At the r2SCAN level, the (101) surface of IrCoGe4 (space group P4/mmm) (6.6 Å film) shows an avg. NN distance r$_{NN}$ of 2.424 angstrom, a distance between the top and bottom atomic planes of the slab of 4.860 angstrom and a minimum distance between any two atoms of 2.386 angstrom.
According to r2SCAN, the (001) Rh$_2$In$_5$ surface (space group C2/m, no. 12) (14.3 Å thick film) has an avg. NN distance r$_{NN}$ of 2.726 angstrom, a distance between the top and bottom atomic planes of the slab of 13.50 angstrom and a minimum distance between any two atoms of 2.656 angstrom.